Calculated properties

Formula & Symmetry & Case & Method & Result \\
\hline
rock-salt scandium nitride & Fm$\bar{3}$m & O incorporated on the N sublattice (O$_\text{N}$), 1/16 substitution & DFT (PBEsol) & energy of substitution -3.2 eV \\
1T-PtSe2 & P-3m1 & sheet, 2 layers & DFT (LDA) & electron affinity χ 4.9 eV \\
Mg2SiO4 & Pbam & - & DFT (PBEsol) & cell length a 5.005 Å; unit-cell parameter b 8.781 Å; lattice parameter c 2.815 Å \\
HfTiC$_{2}$ & P3m1 & - & DFT (LDA) & D(E) averaged from about 0.4 eV below to about 0.4 eV above E$_{F}$ 0.118 states/eV per atom \\